Simulation summary

FeSr2O3Br (space group P4/nmm) (at 600 K) was studied in r2SCAN+U+rVV10, where its median mean free path of heat carriers equals 9.9 nm, its median phonon group velocity (heat-carrying modes) equals 2.6 km s⁻¹ and its τ_median of heat-conducting phonons equals 3.6 ps.
Within r2SCAN meta-GGA, Mg2Si2As3P (space group C2) (at 600 K) is found to have a median mean free path of heat carriers of 98 nm, a median phonon group velocity (heat-carrying modes) of 3.1 km s⁻¹ and a τ_median of heat-conducting phonons of 27 ps.
Sr3Ge2O7 (space group I4/mmm) (at 600 K) was studied in r2SCAN meta-GGA, where its median mean free path of heat carriers equals 13 nm, its median phonon group velocity (heat-carrying modes) equals 3.6 km s⁻¹ and its τ_median of heat-conducting phonons equals 3.7 ps.
TiSb3S8 (space group R-3m) (at 600 K) was studied in r2SCAN+rVV10, where its median mean free path of heat carriers equals 32 nm, its median phonon group velocity (heat-carrying modes) equals 2.9 km s⁻¹ and its τ_median of heat-conducting phonons equals 13 ps.
2H-AlAuO2 (at 300 K) was studied in r2SCAN meta-GGA, where its median mean free path of heat carriers equals 47 nm, its median phonon group velocity (heat-carrying modes) equals 3.7 km s⁻¹ and its τ_median of heat-conducting phonons equals 18 ps.
Within r2SCAN+U, OsCoBaO6 (space group P312) (at 300 K) is found to have a median mean free path of heat carriers of 22 nm, a median phonon group velocity (heat-carrying modes) of 2.5 km s⁻¹ and a τ_median of heat-conducting phonons of 9.0 ps.
MnRb3O3 (space group P21/c) (at 300 K) was studied in r2SCAN+U, where its median mean free path of heat carriers equals 12 nm, its median phonon group velocity (heat-carrying modes) equals 1.7 km s⁻¹ and its τ_median of heat-conducting phonons equals 6.6 ps.
FeS (space group Cmme) (at 300 K) was studied in r2SCAN+rVV10, where its median mean free path of heat carriers equals 64 nm, its median phonon group velocity (heat-carrying modes) equals 2.9 km s⁻¹ and its τ_median of heat-conducting phonons equals 20 ps.
Within r2SCAN+rVV10, TaCuAg2Te4 (space group P-42m) (at 300 K) is found to have a median mean free path of heat carriers of 120 nm, a median phonon group velocity (heat-carrying modes) of 1.3 km s⁻¹ and a τ_median of heat-conducting phonons of 86 ps.
Within r2SCAN meta-GGA, Sr2HoRuO6 (space group P21/c) (at 600 K) is found to have a median mean free path of heat carriers of 11 nm, a median phonon group velocity (heat-carrying modes) of 2.8 km s⁻¹ and a τ_median of heat-conducting phonons of 3.7 ps.
ZrRuTe (space group F-43m) (at 300 K) was studied in r2SCAN meta-GGA, where its median mean free path of heat carriers equals 54 nm, its median phonon group velocity (heat-carrying modes) equals 2.7 km s⁻¹ and its τ_median of heat-conducting phonons equals 15 ps.
β-ZnCePO (at 600 K) was studied in r2SCAN meta-GGA, where its median mean free path of heat carriers equals 30 nm, its median phonon group velocity (heat-carrying modes) equals 2.7 km s⁻¹ and its τ_median of heat-conducting phonons equals 11 ps.
Within r2SCAN meta-GGA, half-Heusler titanium cobalt antimonide (at 600 K) is found to have a median mean free path of heat carriers of 40 nm, a median phonon group velocity (heat-carrying modes) of 3.1 km s⁻¹ and a τ_median of heat-conducting phonons of 11 ps.
Within r2SCAN meta-GGA, erbium oxysulfide (Er2O2S) (space group P-3m1) (at 600 K) is found to have a median mean free path of heat carriers of 27 nm, a median phonon group velocity (heat-carrying modes) of 2.6 km s⁻¹ and a τ_median of heat-conducting phonons of 10 ps.
Within r2SCAN meta-GGA, rubidium hexatitanate (Rb2Ti6O13) (space group C2/m) (at 300 K) is found to have a median mean free path of heat carriers of 18 nm, a median phonon group velocity (heat-carrying modes) of 3.2 km s⁻¹ and a τ_median of heat-conducting phonons of 6.3 ps.
Within r2SCAN meta-GGA, Nd3Si2O8Cl (space group C2/c) (at 300 K) is found to have a median mean free path of heat carriers of 16 nm, a median phonon group velocity (heat-carrying modes) of 2.6 km s⁻¹ and a τ_median of heat-conducting phonons of 5.2 ps.